Computed values

We ran mBEEF on tetragonal CoPt8 (I4/mmm) and found that its D(E) averaged from about 0.2 eV below to about 0.2 eV above E_F is 1.040 states/eV per atom, its DOS spin polarization near E_F is -13.52 % and its largest local magnetic moment (spin contribution) is 2.329 Bohr magnetons. We ran PBEsol on rhombohedral La2InFeO6 (R-3) (remark: not the ground state) and found that its mean atomic volume is 13.0 A^3/atom. When orthorhombic TiWB2 (Amm2) is calculated with PBEsol, the ΔH_f is -0.85 eV/atom. When FrK3I4 (Cmmm) is calculated with PBEsol, the m_e* is 0.32 m₀.